Simulation summary

According to PBEsol+U, Cd1 Co2 O3 in C2/m (+2% biaxial strain in the (001) plane) has a largest local spin magnetic moment μ$_{spin}$ of 2.694 Bohr magnetons.